Interstitial Li at the Ga core of the perfect 60° dislocation in GaAs (F-43m) (Burgers vector 1/2⟨110⟩, line along ⟨110⟩, glide plane (111), core structure: glide set, with a 5/7 ring and a single period, one defect per 16.0 Å of line) was studied in HSE06 on r2SCAN geometries (remark: the same calculation in r2SCAN missed its lab check in Si; includes the potential of a charged line, which depends on the cell), where its defect–dislocation binding energy for q = +1, positive for attraction equals 0.03 eV. Within HSE06 on r2SCAN geometries, Cr on Si's site at the 30° Shockley partial in Si (Fd-3m) (Burgers vector 1/6⟨112⟩, line along ⟨110⟩, glide plane (111), core structure: glide set, with its core atoms paired along the line, one defect per 15.4 Å of line) (remark: the same calculation in r2SCAN missed its lab check) is found to have a binding energy to the dislocation (positive = attractive) at a Fermi level 0.16 eV above the VBM of 0.54 eV and a binding energy to the dislocation (positive = attractive) at a Fermi level 1.11 eV above the VBM of 0.93 eV.